Task: estimate the r2SCAN meta-GGA result for ZrYLa2P4 in P2/m, monoclinic.
Answer: states at the Fermi level 0.23 per eV per atom

Q: What does r2SCAN meta-GGA give for Pd3Rh3Ti2 in Pmmm, orthorhombic?
A: The mean interband ε2 from 800 to 2500 nm is 35.

Q: What does r2SCAN+rVV10 give for Cu2Cs2Br5 in C2/m, monoclinic?
A: The magnetic moment is 0.00 μB/atom.

Q: What does r2SCAN meta-GGA give for La4Ge5Si2 in P2/m?
A: The field gradient Vzz (Si) is -2.77 ×10²¹ V/m² and the field gradient's asymmetry (Si) is 0.35.

Task: estimate the r2SCAN+U result for ZnFe3P4O14 in P2_1/c, monoclinic.
Answer: electron effective mass 0.65 m_e

Q: What does r2SCAN meta-GGA give for Pt3RhLa4 in Pmm2, orthorhombic?
A: The mean Bader basin volume (La) is 21.8 Å³, the mean Bader basin volume (Rh) is 26.0 Å³ and the mean Bader basin volume (Pt) is 28.5 Å³.

Q: What does r2SCAN meta-GGA give for Cr2WNb in Fm-3m, cubic?
A: The elastic constant (C11) is 440 GPa, the elastic constant (C12) is 138 GPa and the elastic constant (C44) is 66.4 GPa.

Task: estimate the r2SCAN meta-GGA result for In2Ag2La3 in C2/m, monoclinic.
Answer: shear modulus 20.7 GPa, Young's modulus 54.7 GPa, Poisson ratio 0.32, density 6.90 g/cm³, hydrostatic bulk modulus 49.5 GPa and universal anisotropy index 0.65

Task: estimate the r2SCAN meta-GGA result for FeTi2P in P2_1/m, monoclinic.
Answer: volume 14.1 Å³/atom

Task: estimate the r2SCAN meta-GGA result for Cu2Y3B2N3 in I4/mmm, tetragonal.
Answer: mean Bader basin volume (Y) 13.0 Å³, mean Bader basin volume (Cu) 12.2 Å³, mean Bader basin volume (B) 7.5 Å³ and mean Bader basin volume (N) 15.1 Å³

Task: estimate the r2SCAN+rVV10 result for C12H38B4N2O6 in P-1, triclinic.
Answer: elastic constant (C24) -1.7 GPa, elastic constant (C25) 0.1 GPa, elastic constant (C26) -2.0 GPa, elastic constant (C34) -1.0 GPa, elastic constant (C35) 0.2 GPa and elastic constant (C36) 0.7 GPa

Task: estimate the r2SCAN+rVV10 result for C4H4BaO6 in P2_12_12_1, orthorhombic.
Answer: theoretical band gap 5.12 eV

Q: What does r2SCAN meta-GGA give for NiAsSe in P2_1/c, monoclinic?
A: The plasma frequency is 3.65 eV, the rms Fermi velocity is 4.05 ×10⁵ m/s, the resistivity times mean free path is 16.1 ×10⁻¹⁶ Ω m², the lowest plasma frequency is 3.14 eV, the highest plasma frequency is 4.13 eV and the resistivity times mean free path along best axis is 12.9 ×10⁻¹⁶ Ω m².

Task: estimate the r2SCAN+rVV10 result for CsAgBiCl6 in C2.
Answer: largest spin moment within a sphere 0.40 μB

Task: estimate the r2SCAN meta-GGA result for Pt6Co5W in Cmmm, orthorhombic.
Answer: volume 13.7 Å³/atom

Task: estimate the r2SCAN+U+rVV10 result for VCsCl3 in P6_3/mmc, hexagonal.
Answer: quadrupole coupling size (V) 0.363 MHz, highest NQR line (V) 0.078 MHz, field gradient Vzz (Cl) -6.16 ×10²¹ V/m², field gradient's asymmetry (Cl) 0.45, quadrupole coupling size (Cl) 12.2 MHz and highest NQR line (Cl) 6.29 MHz